monoclinic Pd₃V₄Te₁₆ (C2/m) by r²SCAN+rVV10 -> DOS at the Fermi level (SOC included) 0.38 per eV per atom
NiIr2S4 (Fd-3m) by DFT-r2SCAN -> DOS at the Fermi level (SOC included) 0.46 per eV per atom, binding energy per atom relative to free atoms (SOC included) 4.64 eV atom⁻¹
tetragonal Hf₅CuZn₄ (P4/mmm) by DFT-r2SCAN -> DOS at the Fermi level (SOC included) 0.53 per eV per atom, binding energy per atom relative to free atoms (SOC included) 4.19 eV atom⁻¹
trigonal ordered Ba₀.₅Ca₀.₅AgAu (P3̄m1) by DFT-r2SCAN -> DOS at the Fermi level (SOC included) 0.31 per eV per atom
WRh (Pmma) by DFT-r2SCAN -> DOS at the Fermi level (SOC included) 0.68 per eV per atom, binding energy per atom relative to free atoms (SOC included) 6.56 eV atom⁻¹
MgPt7As2 (I4/mmm) by DFT-r2SCAN -> DOS at the Fermi level (SOC included) 0.40 per eV per atom
hexagonal Pt₂Si₃ (P6₃/mmc) by DFT-r2SCAN -> DOS at the Fermi level (SOC included) 0.25 per eV per atom, binding energy per atom relative to free atoms (SOC included) 5.38 eV atom⁻¹
tetragonal Rh₂NiSb (P4/mmm) by DFT-r2SCAN -> DOS at the Fermi level (SOC included) 0.33 per eV per atom